am-SiO2 with a surface OH concentration of 4.1 per nm², surface O atom (bonded to H and Si, and to Hf of the adsorbate; donating an H bond to O; 1.3 Å below the adsorbate-free surface's top heavy atom; one of 2 alike) beside intact adsorbed HfCl4, areal coverage of 0.69 per square nanometer by r2SCAN on r2SCAN+rVV10 geometries (remark: one small patch, and a learned potential made the glass; the surface is metastable, as it has a lower form) -> Bader charge on O in the ground state -1.49 e, atoms-in-molecules (AIM) charge on O with the core vacancy present and its charge counted -0.91 e, full span of initial-state O 1s XPS shifts within the set of like atoms (highest − lowest) 0.08 eV
α-Al2O3 (R-3c, no. 167), H in an interstitial position, charge -1, atom: O with 4 Al at 1.84 to 2.16 Å, 3.5 Å from the defect by r²SCAN -> ground-state Bader charge of O -1.67 e, change in O Bader charge relative to the perfect crystal 0.00 e